Computed values

Crystal, Space group, Case, Method, Result
Se, Pmma, +2.4% biaxial strain in the (100) plane, DFT-PBEsol, DOS within ~0.2 eV of EF 0.496 states/eV per atom; strain-induced change in total energy 7.000 meV per atom; avg. in-plane stress (+ = tension) 2.281 GPa
Hf2ZrTiN4, Pmm2, -1% biaxial strain in the (001) plane, DFT-PBE, DOS within ~0.2 eV of EF 0.353 states/eV per atom; strain-induced change in total energy 3.889 meV per atom; avg. in-plane stress (+ = tension) -5.335 GPa
FeCo6Pt, "P4/mmm, no. 123", under biaxial strain of +1.5% in the (110) plane, SCAN, DOS within ~0.2 eV of EF 0.750 states/eV per atom; DOS spin polarization near EF -60.18 %; largest on-site spin moment 2.856 μ_B
TiSn2Se6, "C2/m, no. 12", under uniaxial strain of -1.5% in the [010] direction, DFT (LDA), DOS within ~0.2 eV of EF 0.324 states/eV per atom